First-principles data

[LAK on r²SCAN geometries] a-InGaZnO4 at a low density of 5.53 g/cm³, Zn atom (bonded to 3 O; 3.21 Å from the defect) at an O vacancy (charge +2; the missing O was bonded to 2 In and 1 Zn; nearest metals Zn at 2.8 Å, In at 2.9 Å, Zn at 3.2 Å, In at 3.3 Å and Ga at 3.6 Å) (remark: such values missed their lab check; a learned potential made the glass): quadrupole coupling C_Q of ⁶⁷Zn = 47.9 MHz